DFT results

cubic Fr2ScAgCl6 [Fm-3m, cubic], (110) face, 14.7 Å thick
functional: DFT (PBEsol)
ionization energy: 6.58 eV

MoTe2, sheet
functional: DFT-LDA
ionization energy: 5.24 eV

monoclinic Mg2C3 [C2/m, monoclinic], (010) face, 9.3 Å thick
functional: r2SCAN meta-GGA
ionization energy: 4.28 eV

tetragonal Al3PAs2 [I-4m2, tetragonal], (100) face, 7.9 Å thick
functional: DFT-LDA
ionization energy: 5.64 eV

monoclinic HfSeTe [C2/m, monoclinic], two-dimensional structure, N = 2 layers
functional: MS0
ionization energy: 4.96 eV

orthorhombic Rb2TeSe2 [Cmc21, orthorhombic], (110) face, 12.7 Å thick
functional: DFT (PBEsol)
ionization energy: 4.02 eV

rhombohedral B4PAsSb2 [R3m, rhombohedral], (11-20) face, 7.0 Å thick
functional: vdW-DF2
ionization energy: 5.44 eV

Rb2KRhCl6 [P-3m1], (11-20) surface, 10.5 Å film
functional: sX-LDA
ionization energy: 7.16 eV

ScBiO3 [P21/c], (001) surface, 15.0 Å film
functional: HISS
ionization energy: 6.49 eV

monoclinic Sr2HfBiO6 [P21/c, monoclinic], (010) face, 11.9 Å thick
functional: HSE12+SOC
remark: doubtful: this k-mesh is coarse for a metal
ionization energy: 6.15 eV

Zn2SnGeAs4 [I-4], (100) surface, 5.7 Å film
functional: BEEF-vdW
ionization energy: 5.02 eV

SrGe2I6, neutral I vacancy (next to 3 Ge) in a sheet, 27-atom cell
functional: r2SCAN meta-GGA
ionization energy: 4.68 eV

trigonal Ca2MgO3 [P-3m1, trigonal], (11-20) face, 8.1 Å thick
functional: HSE06 hybrid DFT
ionization energy: 4.63 eV

tetragonal AgInSe2, (110) face, 10.7 Å thick
functional: HSE06 hybrid DFT
ionization energy: 6.26 eV

triclinic Pb7S2Se2Te3 [P-1, triclinic], (100) face, 8.9 Å thick
functional: r2SCAN+rVV10
ionization energy: 4.78 eV

Cs2KI3, film, in (11-20) orientation,, thickness ≈ 10 Å, indexed as {110} in the underlying cubic cell, Tl substituted for the outermost Cs
functional: r2SCAN meta-GGA
ionization energy: 5.80 eV